Calculated properties

We ran r2SCAN+rVV10 on the (131) surface of La3InTe6 (space group Cmc21) and found that its surface energy is 0.56 J/m2.
When NaBiTe2 (space group R-3m, rhombohedral) is calculated with r2SCAN+rVV10, the lowest optical vibration is 65 cm⁻¹ and the highest vibration at Γ, with the longitudinal shift is 177 cm⁻¹.
When BaSiO3 (space group C2/c) is calculated with r2SCAN, the density is 4.14 g/cm³, the energy above competing phases is -20 meV/atom and the cohesive energy is 6.29 eV/atom. As measured, BaSiO3 (orthorhombic, P212121) has a density of 4.399 g/cm³ (298 K).
We ran r2SCAN on Dy2BC (space group Cmcm, orthorhombic) and found that its density is 8.62 g/cm³, its energy above competing phases is 159 meV/atom and its states at Fermi level is 0.60 per eV per atom.
When the (210) surface plane of Zr2Co2In (space group P4/mbm, tetragonal) is calculated with r2SCAN, the surface energy is 1.95 J/m2.
When wolframite-type magnesium tungsten oxide is calculated with r2SCAN, the lattice thermal conductivity along a at 300 K by the Boltzmann equation in r2SCAN is 6.91 W/(m K), the lattice thermal conductivity along b at 300 K by the Boltzmann equation in r2SCAN is 5.31 W/(m K), the lattice thermal conductivity along c at 300 K by the Boltzmann equation in r2SCAN is 10.21 W/(m K), the free path beyond which half of the heat is carried at 300 K by the Boltzmann equation in r2SCAN is 30.2 nm, the mean lattice thermal conductivity with one isotope of each element at 300 K by the Boltzmann equation in r2SCAN is 7.55 W/(m K) and the share of the heat-carrying phonons' scattering that is by four-phonon collisions at 300 K by the Boltzmann equation in r2SCAN is 4.0 %.
We ran derived from AMSET without the carriers' screening of phonons (r2SCAN's bands fitted to HSE06's, with spin-orbit coupling), and from the phonons' Boltzmann equation (r2SCAN+rVV10) on In2TeSe4 (space group I4/m, tetragonal) and found that its peak figure of merit with electrons at 600 K for the lattice scaled from 300 K is 0.357.
When Th4ZnGa3 (space group Amm2, orthorhombic) is calculated with r2SCAN, the formation energy is -0.51 eV/atom.